First-principles data

germanium interstitial in amorphous SiBCN with 8% hydrogen, q = 0 e, averaged over the simulation cells by DFT (r2SCAN) (remark: the glass is a bond-switching model; the guest binds to a flaw of the glass in some cells) -> Ge Bader charge, initial configuration of migration 0.87 e, N↑ − N↓ in the initial state of migration 0.0 μ_B, shortest interatomic distance to Ge in the initial state of migration 1.99 angstrom, elastic strain energy of the glass network at the start of migration -0.01 eV
H–Ge(100)(2×1) with one Ge–H bond per dimer atom, surface Ge atom (bonded to 3 Ge, and to Al of the adsorbate; 0.1 Å above the adsorbate-free surface's top heavy atom) beside the adsorbed product of the step Ge-H* + AlMe2(OiPr) → Ge-AlMe(OiPr)* + CH4, coverage 0.78 × 10¹⁴ cm⁻² by r2SCAN on r2SCAN+rVV10 geometries (remark: the product may have lower forms) -> Bader atomic charge q(Ge) in the electronic ground state -0.56 e, final-state Bader charge of Ge, including the core-hole charge -0.78 e
α-quartz germania, defect pair of P at the Ge position and a Ge vacancy, charge -1, atom: Ge with 5 O at 1.77 to 1.94 Å, 3.1 Å from the defect by DFT (r2SCAN) -> ground-state q_Bader(Ge) 2.56 e, shift in the QTAIM atomic charge of Ge from its value in the defect-free crystal 0.04 e
Ge atom inserted into amorphous Ru₃₇Ta₃₇N₂₆, optimized from starting points in the largest free-volume pockets, avg. over sites by DFT (r2SCAN) (remark: a learned potential made the glass) -> net Bader charge on Ge in the relaxed resting position -0.45 e, V_Bader(Ge) at the energy minimum 17.0 Å³, magnetic moment on Ge at its relaxed site 0 μ_B, nearest-neighbor distance of Ge in the relaxed structure 2.46 angstrom
TaN (tantalum nitride) in No. 187, Ge at the N position by DFT (r2SCAN) -> partial charge on germanium from Bader analysis -1.00 e, Ge magnetic moment 0 μ_B, relaxation volume ΔV_rel 13.8 Å³, nearest Ge–Ta separation 2.36 angstrom, nearest Ge–N separation 2.94 angstrom
Ge substituted at the Ti position in non-crystalline Ti₄₂Si₈N₅₀, averaged over the different sites by DFT (r2SCAN) (remark: a learned potential made the glass) -> Bader partial charge of germanium 1.43 e, Bader volume of Ge 12.1 Å³, atomic magnetic moment of Ge 0 μ_B, separation of the germanium atom from its closest neighbor 1.88 angstrom
WN (tungsten mononitride) in No. 221, diffusion of interstitial Ge by DFT (r2SCAN) -> germanium Bader net charge in the minimum-energy state 2.21 e, m_Ge, lowest-energy state 0 μ_B, defect relaxation volume in the ground state 11.0 Å³, closest Ge-N contact in the lowest-energy structure 1.95 angstrom